First-principles data

We ran r²SCAN on an unsupported (001) film with a thickness of 1.95 nm, made of WSi₂ [I4/mmm, tetragonal] (slab of 15 atomic planes cleaved to leave Si 1.29 Å above the underlying W plane on each face, conduction along [010] at 300 K) (remark: not checked against measurements) and found that its ballistic conductance per width (Fermi level shifted by -0.2 eV) is 9.25 G₀/nm, its ballistic conductance per width (Fermi level shifted by -0.1 eV) is 6.54 G₀/nm, its ballistic conductance per width (Fermi level shifted by +0.1 eV) is 6.17 G₀/nm and its ballistic conductance per width (Fermi level shifted by +0.2 eV) is 7.27 G₀/nm.

We ran rev-vdW-DF2//r2SCAN+rVV10 on the reaction N-H* + HfCl4 → N-HfCl3* + HCl at a full inhibitor layer of butanal (bound by butanal → C4H8O*; 0.9 per nm²) on amorphous Si₃N₄ with 4.3 NH₂ and 4.3 NH per 100 Å² of surface (1.16 nm² supercell) (remark: not checked against measurements; from a constrained structure, not a true saddle; its edge-sharing tetrahedra may be unusually reactive; one patch of a glass that a learned potential made; the slab has a lower form) and found that its transition-state energy (relative to the separated reactants) is -0.99 eV, its activation barrier (from the adsorbed state) is 0.66 eV and its shift of the transition-state energy by the inhibitor (inhibited less uninhibited surface, each at its best site) is 0.08 eV.

We ran CCSD(T)//ωB97X-D3(BJ) on the gas-phase dissociation SeH(NEtMe) → SeH + NEtMe (remark: not checked against measurements) and found that its bond dissociation energy at 0 K is 2.04 eV.

We ran HSE06 on r2SCAN geometries on an O atom (bonded to 2 In and 1 Ga at 1.86 to 2.19 Å) in a-InGaZnO₄ (low density, 5.24 g/cc) (non-defective cell, melt-quench realization 8) (remark: such values missed their lab check; a learned potential made the glass) and found that its quadrupole coupling C_Q of ¹⁷O is 4.25 MHz.

When wurtzite Al0.67Sc0.33N with Gd on 8.33% of the cation sites (stress-free, one quasi-random Al28Sc16Gd4N48 cell) is calculated with r²SCAN (remark: the same calculation in r2SCAN+rVV10 missed its lab check), the electromechanical coupling kt² is 18.8 %.

When an O vacancy near the interface of amorphous Al2O3 on amorphous InGa3Zn2O8 (2.8 Å into the amorphous InGa3Zn2O8 from interface 2, at a site bonded to 3 Ga + 1 Zn) is calculated with HSE (remark: one site in one model), the net spin moment (charge state +1) is 1 μB, the shortest distance across the vacancy, Ga-Ga (charge state +1) is 3.11 Å and the largest Hirshfeld spin of one atom, on Ga (charge state +1) is 0.36 μB.

We ran GGA-PBEsol on Ta impurity at the Sigma 11 (113) symmetric tilt boundary about [1-10] in fcc Rh (one impurity atom per 0.84 nm²) (remark: the same calculation in r2SCAN missed its lab check) and found that its segregation energy from a substitutional site in bulk Rh (negative if bound) (most stable site) is -0.04 eV.

We ran transition-state theory on rev-vdW-DF2//r2SCAN+rVV10 on the reaction BuPO3H2 → C4H10O3P* + H* (by C-H scission; BuPO3H2 = butylphosphonic acid) on clean (111) facet of Pt (1.07 nm² periodic slab, gas held at 10 Pa) (remark: this method missed its lab check on sticking probabilities; its electronic state is in doubt; with estimated vibrations) and found that its log10 of the rate constant of the reaction from the adsorbed state in s⁻¹ (250 °C) is 4.0.